DFT results

WMo2Co (R-3m) by EAM (force field) (remark: doubtful: it relaxed to a cell whose proportions differ from the given one's by over 8%) → B0 133 GPa
TiW8 (I4/mmm) by EAM (force field) → B0 275 GPa
Sr2Ag2PSb (P-6m2) by HSE12 → B0 51 GPa
NiCu2Al4 (Cmmm), on the lattice of IrCu2Al4 by BEEF-vdW → B0 95 GPa
TiNi7 (P-6m2), on the lattice of VNi7 by DFT-r2SCAN (remark: doubtful) → B0 244 GPa
Li2LaRh (Cmcm) by PET-MAD-S 1.6 (machine-learned potential) → B0 40 GPa
Cu2CdIn2Se5 (Cm) by DFT-r2SCAN → B0 59 GPa
MgPd3 (P63/mmc) by PET-OMat-S (machine-learned potential) → B0 127 GPa
Zr4HfAlN6 (C2/m) by DFT-r2SCAN → B0 162 GPa
Cd4S2SeTe (P3m1) by DFT-r2SCAN → B0 52 GPa
C3Ge12Si (R3m) by PET-MAD-S 1.6 (machine-learned potential) → B0 89 GPa
Nb8Fe (I4/mmm) by DFT-r2SCAN → B0 185 GPa